DFT results

Calculations on Mg on Hf's site next to Mg on Hf's site in HfO2 (Pca21) (charge -1, spin 1/2, about C1 symmetry, nucleus: Mg with 6 O at 2.05 to 2.30 Å, part of the defect, 3.19 Å from the atom with the most spin) with r2SCAN on HSE06 geometries (remark: this charge is never the stable one; the electron may be partly the host's own) yield a quadrupole coupling eQVzz/h of ²⁵Mg of -7.57 MHz and a net spin on the atom (in its Voronoi cell) of 0.008 electrons.

With ωB97M-V/SMD//B3LYP-D4, we obtain for the aqueous cleavage of the Si-O bond of Si(OSiH3)2(OH)-OH (a cluster model of SiO2) by H3PO4 with H3O⁺ (3 further explicit waters, etchant at 1 mol/L, its parts already together, an alternative to the lowest path found, associative path) (remark: this method missed its lab check) a Gibbs energy barrier at 25 °C (largest rise from the reactants or any minimum reached first) of 70.2 kJ/mol.

Calculations on the rupture of the Si–Si bond in SiH(OH)$_{2}$-SiH$_{3}$ (a cluster representing silicon) by hydrolysis in aqueous medium with NH$_{3}$ as promoter (3 further explicit waters, etchant at 1 mol/L, associative path) with PBE0-D3(BJ)/SMD//B3LYP-D4 (remark: this method missed its lab check) yield a Gibbs energy of the reactant complex relative to the separated reactants (25 °C) of 4.2 kJ/mol, a Gibbs energy of the first intermediate relative to the separated reactants (adduct, 25 °C) of 49.7 kJ/mol, a Gibbs energy of the second intermediate relative to the separated reactants (adduct, 25 °C) of 39.5 kJ/mol, a Gibbs energy of the third transition state relative to the separated reactants (Si-Si breaks, 25 °C) of 47.6 kJ/mol, a Gibbs energy of the third intermediate relative to the separated reactants (with the bond broken and a new group on the center, 25 °C) of 14.3 kJ/mol and a Gibbs energy of the fourth transition state relative to the separated reactants (H transfer, 25 °C) of 15.3 kJ/mol.

With rev-vdW-DF2, we obtain for the band of the Si-H stretch of SiH bonded to three Si (2 modes per cell) beside the reacting site before the step SiH2Cl2(g) → SiH2Cl* + Cl* (at two bonded surface atoms (bare Si and bare Si)) on Si(110) slab with H atoms on the remaining surface sites (1.3 nm² cell) a harmonic wavenumber (intensity-weighted mean) of 2069 cm-1.

Calculations on the gas-phase conversion of Ga(OH)F$_{2}$ to Ga(OH)$_{2}$F via protonolysis by H$_{2}$O with release of HF with collision-limit rate theory on PW6B95-D3(BJ)//ωB97X-D3(BJ) (remark: the same calculation in ωB97M-V missed its lab check on rates; no saddle was found, and the real rate may be far lower) yield a log10 of an upper bound on the rate constant in cm³ molecule⁻¹ s⁻¹ (100 °C, high-pressure limit) of -12.9, a log10 of an upper bound on the rate constant in cm³ molecule⁻¹ s⁻¹ (200 °C, high-pressure limit) of -12.2, a log10 of an upper bound on the rate constant in cm³ molecule⁻¹ s⁻¹ (300 °C, high-pressure limit) of -11.8 and a log10 of an upper bound on the rate constant in cm³ molecule⁻¹ s⁻¹ (400 °C, high-pressure limit) of -11.4.

With HISS, we obtain for an unsaturated bond on a Ge atom bonded to three other Ge atoms, close to the interface of GeO$_{2}$ on Ge(001) (1.5 Å into the Ge from interface 2, total charge -1, reaction: Ge-H → bare Ge + H in a nearby bond) (remark: one path at one site in one model; the bonds that change differ from those named; the products have a lower arrangement; not checked against measurements) a reverse barrier of 0.31 eV.

With HSE06 on r2SCAN geometries, we obtain for a Zn atom (bonded to 4 O; 3.19 Å from the defect) at an O vacancy holding two H (charge +2; as one H on metal and a hydroxyl; the missing O was bonded to 4 Zn; nearest metals Zn at 1.9 Å, Zn at 1.9 Å, Zn at 2.1 Å, Zn at 3.2 Å and Zn at 3.4 Å) in non-crystalline In-Zn oxide of metal composition In:Zn = 1:3 (remark: such values missed their lab check; a learned potential made the glass) a quadrupole coupling C_Q of ⁶⁷Zn of -26.3 MHz.

Calculations on a Ga atom (neighbours O at 1.81, 1.82, 1.86 and 1.87 Å; nearest metal Zn at 2.91 Å) in non-crystalline Ga-Zn oxide of metal composition Ga:Zn = 1:5 (defect-free, quenched sample 6) with HSE06 ΔSCF on r2SCAN geometries (remark: not checked against measurements; a learned potential made the glass) yield a core-level Ga 2p binding-energy shift (relative to its element's mean in the defect-free film) of -0.15 eV.